Calculated properties

Within SCAN, Al8WTi3 (Amm2, orthorhombic) (remark: doubtful: it includes the strain energy of another functional's geometry) is found to have a ΔE_f of -0.3 eV/atom.

V4TaSi3 (I4/mcm, tetragonal) was studied in revTPSS, where its ΔE_f equals -0.6 eV/atom.